Computed values

With BEEF-vdW, we obtain for a slab model of the (001) surface of Au4Cu2Zn3 (slab thickness of about 12 Å, indexed in the ordered cell, Au atoms nearest the surface replaced with Ag) a calculated bandgap energy of 0.00 eV.